When AlTi2N in P6_3/mmc is calculated with RPBE (remark: not checked against measurements), the electron-phonon coupling constant λ is 0.273, the transport electron-phonon coupling constant λ_tr (along a) is 0.285, the transport electron-phonon coupling constant λ_tr (along c) is 0.283 and the logarithmic average phonon energy ω_log is 33.5 meV.
When the gas-phase ion-pair formation e⁻ + Mo(MeCp)(CO)2 → Mo(MeCp)(CO)⁻ + CO⁺ + e⁻ is calculated with r2SCAN-D4//ωB97X-D3(BJ) (remark: not checked against measurements; a ground state's spin is unsure), the thermochemical threshold energy at 0 K is 15.34 eV.
We ran dielectric-dependent r2SCAN hybrid on r2SCAN geometries on nitrogen on the arsenic sublattice at the As-core Lomer dislocation in gallium arsenide in F-43m (Burgers vector 1/2⟨110⟩, line along ⟨110⟩, glide plane (001), core structure: 5/7 ring, one defect per 16.0 Å of line) (remark: the same calculation in r2SCAN missed its lab check in Si; the crystal between the cell's cores is strongly sheared) and found that its binding energy to the dislocation (positive if they attract, charge 0) is 1.82 eV.
We ran r2SCAN ΔSCF on a Zn atom (neighbours O at 1.96, 2.10, 2.17 and 2.19 Å; H at 1.65 Å; nearest metal Ga at 2.84 Å; 1.65 Å from the defect) at interstitial H (charge -1; as H on metal; nearest metals Zn at 1.6 Å, In at 1.9 Å, Zn at 2.9 Å, In at 3.1 Å and Ga at 3.2 Å) in a-InGaZnO4 obtained at a quenching rate of 270 K ps⁻¹ (remark: not checked against measurements; a learned potential made the glass; usually not the lowest form at this charge; without the cell's charged background, about 0.2 eV higher per unit of positive charge) and found that its core-level Zn 2p binding-energy shift (relative to its element's mean in the defect-free film) is 0.24 eV.